DFT-r2SCAN gives Re hopping between interstitial positions in cobalt disilicide (CoSi2) (Fm-3m, cubic) a Bader atomic charge of rhenium in the transition-state configuration of -0.99 e, a magnetic moment of Re at the transition state of 0.03 μB, a relaxation volume at the saddle point of 14.8 Å^3, a d_min(Re-Si) at the TS of 2.31 Å and a d_min(Re-Co) at the TS of 2.80 Å.
DFT-r2SCAN predicts that Re diffusion by exchange with a vacancy in OsAl intermetallic (Pm-3m, cubic) (on Al's site, paired with a vacancy of Al) has a Bader atomic charge of rhenium in the transition-state configuration of -1.10 e, a magnetic moment of Re at the transition state of 0 μB, a relaxation volume at the saddle point of 5.8 Å^3, a d_min(Re-Al) at the TS of 2.42 Å and a d_min(Re-Os) at the TS of 2.50 Å.
DFT-r2SCAN predicts that a Re-on-Si substitution in trimolybdenum silicide (Mo3Si) (Pm-3n, cubic) has a QTAIM atomic charge q(Re) of -0.83 e, a Re magnetic moment of 0 μB, an Ω_rel of 4.9 Å^3 and a minimum Re-Mo distance of 2.76 Å.
DFT-r2SCAN gives cleavage through a sheet of Re on Mo sites in the (100) plane of Mo (Im-3m) (2.52 Re per nm² or 1 per 4 primitive cells of the plane, neutral cell, cut between atomic planes 1.58 Å apart, with Re on the relaxed surface after cleaving) (remark: r2SCAN probably overstates the clean faces' magnetism) a QTAIM atomic charge q(Re) of -0.70 e, a minimum Re-Mo distance of 2.457 Å and a Re height above the topmost host atom of -0.10 Å.
DFT-r2SCAN gives a Re-on-Nb substitution in niobium trialuminide (NbAl3) (I4/mmm, tetragonal) a QTAIM atomic charge q(Re) of -3.68 e, a Re magnetic moment of 0 μB, an Ω_rel of -6.7 Å^3 and a minimum Re-Al distance of 2.68 Å.
r2SCAN+rVV10 gives one Re atom on a free-standing 1H-MoSe2 sheet with a MoSe3 vacancy complex cut from the top side, three Se neighbours of the missing Mo being absent (where it lands from above) a Bader effective charge of Re, positive for electron loss of 0.25 e, a Hirshfeld spin moment of Re of 0.78 μB, a total magnetisation of 1 μB, a shortest Re-Se distance of 2.42 Å and a shortest Re-Mo distance of 2.95 Å.
DFT-r2SCAN predicts that a Re-on-Ru substitution in ruthenium monosilicide (RuSi) (Pm-3m, cubic) has a QTAIM atomic charge q(Re) of -0.82 e, a Re magnetic moment of 0 μB, an Ω_rel of 0.8 Å^3, a minimum Re-Si distance of 2.52 Å and a minimum Re-Ru distance of 2.95 Å.
DFT-r2SCAN predicts that Re migration by the vacancy mechanism in RuTi (Pm-3m) (on Ti's site, paired with a vacancy of Ti) has a rhenium Bader net charge in the minimum-energy state of -0.02 e, a local magnetic moment on Re in the most stable configuration of 0 μB, a relaxation volume Ω_rel of the lowest-energy state of -7.1 Å^3, a minimum Re-Ru distance in the ground state of 2.59 Å and a minimum Re-Ti distance in the ground state of 3.05 Å.
DFT-r2SCAN gives Re migration by the vacancy mechanism in NbN (P-6m2) (on Nb's site, paired with a vacancy of Nb) a Bader atomic charge of rhenium in the transition-state configuration of 1.17 e, a magnetic moment of Re at the transition state of 0.04 μB, a relaxation volume at the saddle point of -4.0 Å^3 and a d_min(Re-N) at the TS of 2.10 Å.